Computed values

Compound; Space group; Method; Remark; Result
monoclinic Pb4SO3; Pm; r2SCAN+rVV10; -; "directionally averaged hole effective mass (harmonic mean) 2.605 mₑ; maximum phonon frequency at Γ (simulation cell) 456.2 1/cm"
rhombohedral CdB2PbO6; R-3; r²SCAN; -; directionally averaged hole effective mass (harmonic mean) 1.503 mₑ
orthorhombic ordered Rb0.6Na0.2Li0.2I; Imm2; LDA; -; directionally averaged hole effective mass (harmonic mean) 0.882 mₑ
trigonal ordered AlAs0.5Sb0.5; P3m1; PBEsol; -; "directionally averaged hole effective mass (harmonic mean) 0.222 mₑ; Hill-averaged shear modulus G_H 32.29 GPa; polycrystalline Young's modulus (Hill) 82.32 GPa; elastic stiffness constant C11 107.8 GPa; elastic stiffness constant C12 41.18 GPa"
MgSnPAs; Cc; PBEsol; -; "directionally averaged hole effective mass (harmonic mean) 0.189 mₑ; Hill-averaged shear modulus G_H 23.54 GPa; polycrystalline Young's modulus (Hill) 61.87 GPa; Poisson's ratio (Hill) 0.314; longitudinal wave speed c_L in a polycrystal 4.685 km s⁻¹; polycrystalline transverse sound velocity 2.440 km s⁻¹"
K2NaLiS2; P-4m2; PBEsol; doubtful; directionally averaged hole effective mass (harmonic mean) 1.313 mₑ
tetragonal Al2SiTe; I-42d; AM05; -; directionally averaged hole effective mass (harmonic mean) 0.246 mₑ
monoclinic Hg2AtBr3; Cm; TASK; doubtful; directionally averaged hole effective mass (harmonic mean) 1.168 mₑ
monoclinic BaGeS2; Pm; r²SCAN; -; directionally averaged hole effective mass (harmonic mean) 1.260 mₑ
monoclinic GaInTe2S; Cm; r2SCAN+D3(BJ); -; "directionally averaged hole effective mass (harmonic mean) 0.395 mₑ; maximum phonon frequency at Γ (simulation cell) 319.8 1/cm; excess enthalpy over a mechanical mixture of Cmc21 InGaTe3 and Cmc21 InGaS3 61.23 meV atom⁻¹"
hexagonal BaCsCO3F; P-6m2; PBEsol; doubtful; directionally averaged hole effective mass (harmonic mean) 4.653 mₑ
In2AlGaSbAs3; Cm; SCAN+rVV10; -; directionally averaged hole effective mass (harmonic mean) 0.074 mₑ